Calculated properties

crystal	space group	system	method	remark	result
HfSnSe2Te2	P-3m1	-2.4% uniaxial strain along [0001]	rVV10	-	N(E) within ~0.2 eV of E_F 0.200 states/eV per atom; ΔE vs. the undeformed cell 1.987 meV atom⁻¹; uniaxial stress (tension positive) -0.817 GPa
Ta3TiN2	P3m1	-	DFT-r2SCAN	-	N(E) within ~0.2 eV of E_F 0.410 states/eV per atom; isotropically averaged Drude plasma energy 5.229 eV; Drude ħω_p (ab-plane component) 4.635 eV; free-carrier plasma energy in the c direction 6.251 eV; ρ_0λ averaged over transport directions 11.54 10⁻¹⁶ Ω m²; basal-plane ρλ 14.19 10⁻¹⁶ Ω m²
Mg2WCu3	P4/mmm	on the lattice of Mg2WRh3	DFT-HSE06	-	N(E) within ~0.2 eV of E_F 0.330 states/eV per atom
Ga2Au3Ba	No. 191	-	DFT-PBEsol	-	N(E) within ~0.2 eV of E_F 0.438 states/eV per atom; modulus of rigidity (Hill average) 26.95 GPa; Hill-averaged Young's modulus 73.03 GPa; elastic constant C11 104.4 GPa; elastic constant C12 58.02 GPa; elastic constant C13 78.53 GPa
Cd2NF	No. 141	-	MS0	-	N(E) within ~0.2 eV of E_F 0.088 states/eV per atom
Ge2In2STe4	No. 164	-	LDA (VWN)	-	N(E) within ~0.2 eV of E_F 0.247 states/eV per atom
NiZr3O	No. 63	-1% biaxial strain in the (001) plane	DFT (LDA)	-	N(E) within ~0.2 eV of E_F 0.676 states/eV per atom
LuZn2In	Fm-3m	-	TM	-	N(E) within ~0.2 eV of E_F 0.215 states/eV per atom; Fermi-surface average of v_F 5.689 10⁵ m/s
Ni2In-type SnMg2	-	-	DFT-HSE06	-	N(E) within ~0.2 eV of E_F 0.350 states/eV per atom
RuLiBr6	No. 148	-	DFT (LDA)	not the ground state	N(E) within ~0.2 eV of E_F 1.012 states/eV per atom; electron spin polarization in an energy window around E_F -3.95 %; highest spin magnetic moment among all atomic sites 0.694 Bohr magnetons
α-Ti	No. 194	+5.4% shear strain between [0001] and [11-20]	HSE03	-	N(E) within ~0.2 eV of E_F 0.711 states/eV per atom; Fermi-surface average of v_F 3.650 10⁵ m/s; ΔE vs. the undeformed cell 10.23 meV atom⁻¹; shearing stress 3.395 GPa
SnSc4C2Se	No. 187	-	r2SCAN+SOC	-	N(E) within ~0.2 eV of E_F 0.209 states/eV per atom
NbW4Mo	C2/m	at 4 GPa	LAK	-	N(E) within ~0.2 eV of E_F 0.344 states/eV per atom
Ga2CuPd	No. 123	-	DFT-r2SCAN	-	N(E) within ~0.2 eV of E_F 0.210 states/eV per atom; Fermi-surface average of v_F 11.33 10⁵ m/s; isotropically averaged Drude plasma energy 7.600 eV; Drude ħω_p (ab-plane component) 7.505 eV; free-carrier plasma energy in the c direction 7.785 eV; ρ_0λ averaged over transport directions 10.56 10⁻¹⁶ Ω m²
NbPdGe	P63/mmc	-	DFT-HSE06	-	N(E) within ~0.2 eV of E_F 0.331 states/eV per atom; modulus of rigidity (Hill average) 66.02 GPa; Hill-averaged Young's modulus 177.9 GPa; elastic constant C11 308.0 GPa; elastic constant C12 178.5 GPa; elastic constant C13 126.6 GPa
TaTi	No. 123	-	DFT-HSE06	-	N(E) within ~0.2 eV of E_F 1.548 states/eV per atom; Fermi-surface average of v_F 4.589 10⁵ m/s